{"formula": "TeEt2 adsorbed on bare Cu(111)", "case": "coverage 1.14 per nm², intact", "xc": "r2SCAN+rVV10", "deformation energy of the surface [eV]": 0.02, "E_def(adsorbate) [eV]": 0.07, "interaction energy (E_int) of the distorted fragments, adsorbate and surface [eV]": -1.64, "nonlocal correlation contribution to the adsorption energy (dispersion) [eV]": -0.56}